Q: What does AM05 give for CsRbBi2O5 (cesium rubidium bismuth oxide) in P1, #1 (remark: doubtful)?
A: The electron band mass is 1.05 m₀.

Task: estimate the DFT (r2SCAN) result for Fe_Mn (site 2 of 3) in Mn3WO6 (manganese tungsten oxide) in R3, #146 (1-in-12 replacement) (remark: doubtful).
Answer: calculated largest energy gap near the Fermi level 1.090 eV and calculated occupied-unoccupied gap 0.000 eV

Q: What does DFT (r2SCAN) give for Zr_Ti (12-fold site) in Ti6Ga2P (titanium gallium phosphide) in P-62m, #189 (1-in-18 replacement)?
A: The a-axis length is 6.988 angstrom, the lattice constant c is 3.440 angstrom, the average nearest-neighbor distance at the 12-coordinate dopant site is 2.896 angstrom and the atomic volume change ΔΩ/Ω0 is 1.688 %.

Task: estimate the GW (G₀W₀@r²SCAN) result for AlGaTe5 in Cmc21.
Answer: calculated band gap 1.39 eV